DFT results

Within r²SCAN, Cu substituting for Zr in ZrGeO4 in C2/c (1 in 4) is found to have a lattice parameter a of 6.898 Å, a b of 10.71 Å, a unit-cell edge length c of 4.797 Å, an average distance from the dopant site to its 8 nearest neighbors of 2.249 Å and a lattice volume change on a per-atom basis of -0.264 %. Within HSE06, ZnAgGd<sub>2</sub>(1 1 0) surface in P4/mmm (5.1-Å-thick slab) is found to have a workfunction of 3.3 eV. Within GGA-PBEsol, YRhCd4 in F-43m is found to have a ρ<sub>calc</sub> of 8.981 g/cc, an average nearest-neighbor distance of 2.905 Å, a lattice parameter a of 7.799 Å and a mean interatomic distance between cadmium and its 6 nearest neighbouring atoms of 2.757 Å. Cobalt substituting for nickel (13-fold site) in Ni<sub>8</sub>N in Fm-3m (1 in every 32 substituted) was studied in r²SCAN, where its near-Fermi-level density of states (DOS, window half-width ≈ 0.4 eV) equals 1.168 states/eV per atom, its electron spin polarization in an energy window around E<sub>F</sub> equals -55.10 %, its net μ<sub>spin</sub> per cell equals 15.71 μB and its largest local magnetic moment (spin contribution) equals 1.874 μB. Si2AsNO in P21 was studied in r²SCAN, where its hole conductivity effective mass (directional harmonic mean) equals 1.221 m0 and its median photon energy hν for optical transitions equals 6.222 eV. Within rVV10, a two-dimensional (2D) nanosheet of TaVCSe<sub>2</sub> in P3m1 (2L) is found to have a near-Fermi-level density of states (DOS, window half-width ≈ 0.2 eV) of 0.244 states/eV per atom. Within r2SCAN+rVV10+SOC, germanium substituting for carbon (site 5 of 6) in Nb<sub>3</sub>Ta<sub>2</sub>HfC<sub>6</sub> in P3m1 (1 in every 24 substituted) (remark: doubtful: it includes the strain energy of another functional's geometry) is found to have a substitution energy of 3.7 eV. AuCuGe4P4 in P2/c was studied in r²SCAN, where its near-Fermi-level density of states (DOS, window half-width ≈ 0.4 eV) equals 0.298 states/eV per atom. SnIn<sub>6</sub>Au<sub>2</sub> in P-3m1 was studied in BEEF-vdW (remark: doubtful), where its near-Fermi-level density of states (DOS, window half-width ≈ 0.4 eV) equals 0.334 states/eV per atom. Within HSE06, GaInAs<sub>2</sub>(0 1 0) surface in Amm2 (8.2-Å-thick slab) is found to have a workfunction of 4.5 eV. Within r2SCAN+D3(BJ), CdCs<sub>2</sub>GeTe<sub>4</sub>(1 0 0) surface in I-42m (9.0-Å-thick slab) is found to have an electron affinity χ of 3.7 eV. Arsenic substituting for nitrogen in Ba<sub>3</sub>Si<sub>6</sub>N<sub>2</sub>O<sub>12</sub> in P-3 (1 in every 4 substituted) was studied in HSE06 (remark: doubtful: two programs disagree under PBEsol), where its substitution energy equals 5.6 eV. PtTi<sub>2</sub>(1 0 0) surface in I4/mmm (9.4-Å-thick slab) was studied in MS-PBEl (remark: doubtful: it includes the strain energy of another functional's geometry), where its surface formation energy equals 2.4 J/m^2. Zn<sub>4</sub>CdTe<sub>5</sub>(0 1 0) surface in Cm (8.7-Å-thick slab) was studied in SevenNet-l3i5 (machine-learned potential), where its surface formation energy equals 0.2 J/m^2. A neutral In vacancy (site 1 of 2) in In2GaAl3N6 in R3 (48-atom cell) was studied in GGA-PBEsol, where its net μ<sub>spin</sub> per cell equals 3 μB and its largest local magnetic moment (spin contribution) equals 0.472 μB. Molybdenum substituting for tungsten in Cr<sub>2</sub>WNb in P4/mmm (1 in every 8 substituted) was studied in r²SCAN, where its lattice parameter a equals 4.307 Å, its unit-cell edge length c equals 3.044 Å, its average distance from the dopant site to its 8 nearest neighbors equals 2.636 Å and its lattice volume change on a per-atom basis equals -0.034 %.